r²SCAN gives the (01-12) surface of TaRu3 in R-3m (ending in TaRu over 2 Ru and TaRu) a work function φ of 4.72 eV.
HSE predicts that a pair made of indium at a substitutional site and an interstitial hydrogen atom in c-elemental silicon (remark: shallow levels aren't counted) has an only stable defect charge of 0 e.